DFT results

formula & symmetry & case & theory & remark & result \\
\hline
wurtzite GaN & P63mc & Li on Ga's site next to interstitial Li, charge -1, atom: N with 3 Ga at 1.90 to 1.92 Å and 2 Li at 1.90 to 2.23 Å, 1.9 Å from the defect & r2SCAN & - & ground-state q$_{Bader}$(N) -1.70 e; Bader charge difference Δq of N (defective minus pristine crystal) -0.09 e \\
H/Ru(0001) (1 ML, fcc hollow) & - & N atom (in C12H33HfN4, which has no bond to the surface; bonded to 2 C and Hf; one of 3 alike) of reacted Hf(NEtMe)4 (turned into C12H33HfN4 (with H from the slab, with no bond to the surface)), adsorbed at an areal density of 0.63/nm² & r2SCAN on r2SCAN+rVV10 geometries & other products may be lower & ground-state partial charge on N from Bader analysis -1.29 e; range of initial-state N 1s core-level shifts among like atoms (max − min) 0.41 eV \\
rhombohedral LaAlO$_3$ & - & N–N defect pair (N$_{O}$–N$_{O}$), charge 0, atom: N with 1 N at 1.67 Å, 1 Al at 1.86 Å and 4 La at 2.35 to 3.25 Å, part of the defect & r2SCAN & - & ground-state q$_{Bader}$(N) -1.38 e \\
bare TiN(100) & - & N atom (in C4H12NSi; bonded to 2 C and Si, and to Ti of the surface) of the adsorbed product of the step SiH2(NEt2)2 → SiH2(NEt2)* + NEt2*, coverage 0.86 per nm² & r2SCAN on r2SCAN+rVV10 geometries & the program warned about the relaxation's electronic state; the product may have lower forms & ground-state partial charge on N from Bader analysis -1.53 e \\
fluorinated w-ZnO(10-10), 11.9 F nm⁻² & - & N atom (bonded to 2 C and Si) of intact adsorbed SiMe2(NMe2)2, adsorbed at an areal density of 0.75/nm² & r2SCAN on r2SCAN+rVV10 geometries & the surface is metastable, as it has a lower form; a bond of the surface opens & ground-state partial charge on N from Bader analysis -1.52 e; net Bader charge of the core-ionized nitrogen atom, core-hole charge included -1.32 e; increase in the adsorbate's Bader electron population with the core hole (an overestimate of the charge transfer) 0.12 \\
α-cristobalite SiO$_2$(101) with a surface NH$_2$ density of 4.9 nm⁻² & - & surface N atom (bonded to 2 H and Si, and to Al of the adsorbate; donating an H bond to N; 0.3 Å below the adsorbate-free surface's top heavy atom) beside the adsorbed product of the step N-H* + AlMe2(OiPr) → N-AlMe(OiPr)* + CH4, adsorbed at an areal density of 0.61/nm² & r2SCAN on r2SCAN+rVV10 geometries & one of several forms of this termination; the surface is metastable, as it has a lower form; the product may have lower forms & ground-state partial charge on N from Bader analysis -1.71 e; net Bader charge of the core-ionized nitrogen atom, core-hole charge included -1.48 e \\
amorphous InGaZnO$_4$ surface at a coverage of 6.9 OH per nm² & - & N atom (in C8H23N2Si; bonded to 2 C and Si, and to Ga of the surface) of reacted SiH2(NEt2)2 (turned into C8H23N2Si (with H from the slab, on Ga and O)), adsorbed at an areal density of 0.43/nm² & r2SCAN on r2SCAN+rVV10 geometries & one small patch, and a learned potential made the glass; the surface is metastable, as it has a lower form; other products may be lower & ground-state partial charge on N from Bader analysis -1.35 e; net Bader charge of the core-ionized nitrogen atom, core-hole charge included -1.25 e; increase in the adsorbate's Bader electron population with the core hole (an overestimate of the charge transfer) 0.25 \\
h-BN & P63/mmc & C on B's site next to a vacancy of B, at the measured lattice, charge -2 & r2SCAN & - & q$_{Bader}$(N) for one atom 1.5 Å from the defect center -1.67 e; q$_{Bader}$(N) for one atom 1.7 Å from the defect center -2.17 e; q$_{Bader}$(N) for one atom 1.9 Å from the defect center -2.11 e; q$_{Bader}$(B) for one atom 2.1 Å from the defect center 2.21 e; q$_{Bader}$(B) for one atom 2.2 Å from the defect center 2.22 e; q$_{Bader}$(N) for one atom 2.5 Å from the defect center -2.20 e \\
beta-Si$_3$N$_4$ & P6$_3$/m & Hf–Mg defect pair (Hf$_{Si}$–Mg$_{Si}$), charge 0, atom: N with 1 Si at 1.65 Å, 1 Hf at 1.87 Å and 1 Mg at 1.92 Å, 1.9 Å from the defect & r2SCAN & - & ground-state q$_{Bader}$(N) -1.91 e; Bader charge difference Δq of N (defective minus pristine crystal) 0.40 e \\
surface-fluorinated (-111)-oriented monoclinic HfO$_2$ (fluorine areal density 18.3 nm⁻²) & - & N atom (bonded to 2 C and Zr; one of 2 alike) of intact adsorbed ZrCp(NMe2)3, adsorbed at an areal density of 0.76/nm² & r2SCAN on r2SCAN+rVV10 geometries & the surface is metastable, as it has a lower form; partly dissociated, with a bond stretched by over 18%; a bond of the surface opens & ground-state partial charge on N from Bader analysis -1.28 e; net Bader charge of the core-ionized nitrogen atom, core-hole charge included -1.21 e; increase in the adsorbate's Bader electron population with the core hole (an overestimate of the charge transfer) 0.11; range of initial-state N 1s core-level shifts among like atoms (max − min) 0.26 eV \\
clean anatase-TiO$_2$(101) slab & - & N atom (bonded to 3 F, and to Ti of the surface) of intact adsorbed NF3, adsorbed at an areal density of 0.86/nm² & r2SCAN on r2SCAN+rVV10 geometries & at best metastable, as a reacted form is lower; less sure, as electrons probably drifted into a level that the hole pulls down & net Bader charge of the core-ionized nitrogen atom, core-hole charge included 0.54 e; increase in the adsorbate's Bader electron population with the core hole (an overestimate of the charge transfer) 0.27 \\
amorphous Si$_2$N$_2$O with surface densities of 1.7 NH$_2$, 3.4 OH and 3.4 NH per nm² & - & surface N atom (bonded to H and 3 Si; donating an H bond to O; 2.1 Å below the adsorbate-free surface's top heavy atom) beside intact adsorbed AlCl3, adsorbed at an areal density of 0.85/nm² & r2SCAN on r2SCAN+rVV10 geometries & one small patch, and a learned potential made the glass; the surface is metastable, as it has a lower form; a bond of the surface opens & ground-state partial charge on N from Bader analysis -2.08 e; net Bader charge of the core-ionized nitrogen atom, core-hole charge included -1.69 e \\
hydroxyl-covered monoclinic ZrO$_2$(-111) with a bridging OH density of 4.5 × 10¹⁴ cm⁻² & - & N atom (bonded to 2 C and Si; accepting an H bond from O) of intact adsorbed SiH2(NEt2)2, adsorbed at an areal density of 0.75/nm² & r2SCAN on r2SCAN+rVV10 geometries & a bond of the surface opens & ground-state partial charge on N from Bader analysis -1.53 e; net Bader charge of the core-ionized nitrogen atom, core-hole charge included -1.33 e; increase in the adsorbate's Bader electron population with the core hole (an overestimate of the charge transfer) 0.19 \\
2H-AlN & - & Sc–Zr defect pair (Sc$_{Al}$–Zr$_{Al}$), in the q = +1 charge state & r2SCAN & - & q$_{Bader}$(N) for one atom 1.3 Å from the defect center -2.05 e; q$_{Bader}$(N) for one atom 2.0 Å from the defect center -2.25 e; q$_{Bader}$(N) for one atom 2.6 Å from the defect center -2.19 e; q$_{Bader}$(N) for one atom 2.7 Å from the defect center -2.19 e; q$_{Bader}$(Al) for one atom 2.7 Å from the defect center 2.40 e; q$_{Bader}$(Al) for one atom 2.8 Å from the defect center 2.40 e \\
CoSi & P213 & N migration by the interstitial mechanism, at the highest saddle for diffusion in three dimensions, N next to 3 Si and 3 Co & r2SCAN & - & N Bader charge -1.94 e; N Bader volume 9.1 Å³ \\
Ge(100)-(2×1):H,OH with one of each on every dimer and all OH along the same edge of the row & - & N atom (in C8H24N4Ta; bonded to 2 C and Ta; one of 4 alike) of the adsorbed product of the step O-H* + Ta(NMe2)5 → O-Ta(NMe2)4* + HNMe2, adsorbed at an areal density of 0.78/nm² & r2SCAN on r2SCAN+rVV10 geometries & the product may have lower forms & ground-state partial charge on N from Bader analysis -1.26 e; net Bader charge of the core-ionized nitrogen atom, core-hole charge included -1.19 e; increase in the adsorbate's Bader electron population with the core hole (an overestimate of the charge transfer) 0.13; range of initial-state N 1s core-level shifts among like atoms (max − min) 0.38 eV \\
pristine tantalum (110) substrate & - & N atom (in C2H6N; bonded to 2 C, and to 2 Ta of the surface) of the adsorbed product of the step Hf(NMe2)4 → Hf(NMe2)3* + NMe2*, adsorbed at an areal density of 0.81/nm² & r2SCAN on r2SCAN+rVV10 geometries & the product may have lower forms & ground-state partial charge on N from Bader analysis -1.30 e; net Bader charge of the core-ionized nitrogen atom, core-hole charge included -1.23 e; increase in the adsorbate's Bader electron population with the core hole (an overestimate of the charge transfer) 0.55 \\
La$_2$O$_3$(0001) (hexagonal, hydroxylated, 10.0 OH/nm²) & - & N atom (in C6H18N3Zr; bonded to 2 C and Zr; accepting an H bond from O; one of 3 alike) of the adsorbed product of the step O-H* + Zr(NMe2)4 → O-Zr(NMe2)3* + HNMe2, adsorbed at an areal density of 0.83/nm² & r2SCAN on r2SCAN+rVV10 geometries & one of several forms of this termination; the surface is metastable, as it has a lower form; the product may have lower forms; a little less sure, as it converged slowly & net Bader charge of the core-ionized nitrogen atom, core-hole charge included -1.22 e; increase in the adsorbate's Bader electron population with the core hole (an overestimate of the charge transfer) 0.17 \\
bare α-Al2O3(0001) & - & N atom (in C6H16NSi; bonded to 2 C and Si, and to Al of the surface) of the adsorbed product of the step SiH3* → SiH2* + H* (earlier: SiH3(NiPr2) dissociates at its bond to NiPr2), coverage 0.73 per nm² & r2SCAN on r2SCAN+rVV10 geometries & the product may have lower forms & ground-state partial charge on N from Bader analysis -1.48 e; net Bader charge of the core-ionized nitrogen atom, core-hole charge included -1.31 e; increase in the adsorbate's Bader electron population with the core hole (an overestimate of the charge transfer) 0.18 \\
an extra N atom in amorphous Ta50C25N25 & - & in one cell, at the most stable site, with nearby atoms Ta 2.10, Ta 2.14, Ta 2.15, Ta 2.19, Ta 2.25 Å away & r2SCAN & a learned potential made the glass & q$_{Bader}$(N) -1.62 e; approximate volume change per added N atom 4.3 Å³; largest displacement magnitude among host atoms (on C) 0.69 Å \\
pristine copper (100) substrate & - & N atom (bonded to 2 H, and to 2 Cu of the surface) of intact adsorbed NH2, adsorbed at an areal density of 0.99/nm² & r2SCAN on r2SCAN+rVV10 geometries & - & ground-state partial charge on N from Bader analysis -1.25 e; net Bader charge of the core-ionized nitrogen atom, core-hole charge included -1.22 e; increase in the adsorbate's Bader electron population with the core hole (an overestimate of the charge transfer) 0.53 \\
Si(100)-(2×1):H,OH with one of each on every dimer and all OH along the same edge of the row & - & N atom (in a molecule with no bond to the surface; bonded to 2 C and Hf; one of 3 alike) of intact adsorbed HfCp(NMe2)3, adsorbed at an areal density of 0.85/nm² & r2SCAN on r2SCAN+rVV10 geometries & the surface is metastable, as it has a lower form & ground-state partial charge on N from Bader analysis -1.29 e; net Bader charge of the core-ionized nitrogen atom, core-hole charge included -1.20 e; increase in the adsorbate's Bader electron population with the core hole (an overestimate of the charge transfer) 0.08; range of initial-state N 1s core-level shifts among like atoms (max − min) 0.28 eV \\
adsorbate-free cubic-phase TaN(100) with structural distortion & - & surface N atom (bonded to 5 Ta, and to Ta of the adsorbate; 0.6 Å below the adsorbate-free surface's top heavy atom) beside intact adsorbed TaCl5, adsorbed at an areal density of 0.65/nm² & r2SCAN on r2SCAN+rVV10 geometries & the thin slab distorts; the surface is metastable, as it has a lower form & ground-state partial charge on N from Bader analysis -1.79 e; net Bader charge of the core-ionized nitrogen atom, core-hole charge included -1.48 e \\
TiB$_2$ & P6/mmm & migration of the N interstitial, highest saddle point for diffusion in the (001) plane, N coordinated by 1 B & r2SCAN & - & N Bader charge -1.76 e; N Bader volume 8.5 Å³ \\
TiN(001)/a-Ta$_2$O$_5$/TiN(001) (+5.2 O/nm²) & - & N atom (bonded to 4 Ti at 1.95 to 2.04 Å; 2.8 Å from the defect's centre; in the electrode's outer plane) at interstitial O (1.8 Å into the amorphous Ta2O5 from the electrode's outer plane) in a stack & r2SCAN & one small model of the interface; includes a wider rearrangement of the stack; atoms move off their sites & Bader partial charge q of nitrogen (ground state) -1.51 e \\